Computed values

lanthanum cobalt nitride LaCoN₃ (space group P2₁/m, #11) by r2SCAN → density 6.06 g/cm³, energy above competing phases 234 meV/atom, cohesive energy 5.01 eV/atom, states at Fermi level 0.39 per eV per atom